DFT results

1. N dangling bond (backed by two Si) near the interface of SiO2 on Si3N4 (model 2), 1.6 Å into the a-Si3N4 from interface 2: r2SCAN (remark: one site in one model; one charge is only metastable; the same calculation in HSE06 missed its lab check) Et − Ev (+1/0), a-Si3N4 -1.33 eV
2. an N vacancy near the interface of amorphous Al2O3 on amorphous Si3N4, 5.2 Å into the amorphous Si3N4 from interface 2, at a site bonded to 3 Si: r2SCAN (remark: one site in one model; one charge is only metastable; the defect moves or rebonds away from this site; its rebonding leaves an atom further out short of a bond; not converged with the cell's size; the same calculation in HSE06 missed its lab check) Et − Ev (+3/+2), a-Si3N4 4.30 eV
3. N vacancy near the Si3N4/GaN interface, polar faces of GaN, 3.7 Å inside the a-Si3N4 layer, measured from interface 2 with the N-face (000-1) of GaN, site bonded to 3 Si atoms: HSE06 (remark: one site in one model; includes a wider rearrangement of the stack; the carrier is trapped on other atoms nearby; not converged with the cell's size; this method missed its lab check) Et − Ev (0/-1), a-Si3N4 1.30 eV, energy from the 0/-1 transition level up to the amorphous Si3N4 CBM 3.14 eV